SnPbCs2Br5Cl (No. 38) was studied in PBEsol (remark: doubtful: the cell and its end members may not have kept one structure), where its mixing enthalpy with respect to P4/mmm Cs2PbSnBr6 and P4/mmm Cs2PbSnCl6 equals 0.595 meV atom⁻¹.
Al3GaPSb2As (No. 6) was studied in PET-OMAD-S (machine-learned potential), where its isotropic shear modulus μ (Hill approximation) equals 31.92 GPa, its polycrystalline Young's modulus (Hill) equals 81.49 GPa, its highest phonon frequency at q = 0 for the cell used in the calculation equals 393.4 cm^-1, its mixing enthalpy with respect to Pm GaAl3PAs3 and Pm GaAl3PSb3 equals 0.988 meV atom⁻¹, its VRH Poisson's ratio equals 0.277 and its Vickers hardness predicted by an empirical model equals 4.820 GPa.
Pd2GeSi (Pmc21) was studied in PET-OMat-S (machine-learned potential), where its formation energy from the elements equals -0.5 eV per atom.
Within PBE, the ordered Ge0.5Si0.5O2(110) surface (No. 20) (film thickness 10.0 Å) is found to have an ionization potential (IP) of 8.1 eV.
Ru_{Co} in Al2CuCo (No. 123) (25% Ru-doped) was studied in MS2, where its DOS within ~0.4 eV of E_F equals 0.305 states/eV per atom, its spin polarization near the Fermi level equals 4.36 %, its net spin magnetisation per cell equals 1.826 Bohr magnetons and its maximum spin magnetic moment on a single atom equals 0.859 Bohr magnetons.
Sb4SSe2Te3 (No. 8) was studied in LDA (remark: doubtful: it includes the strain energy of another functional's geometry), where its formation energy from the elements equals -0.2 eV per atom.
Within PBE, the (11-20) surface of CdInAlO4 (R3m) (6.7 Å film) is found to have a ⟨d_NN⟩ of 1.977 Å, a slab thickness d between the centres of the outermost atoms of 5.763 Å and a minimum atomic pair distance r_min of 1.789 Å.
Within PBEsol, the L10 FeNi(110) surface (No. 123) (film thickness 10.5 Å) is found to have a magnetic moment of 1.7 μ_B/atom.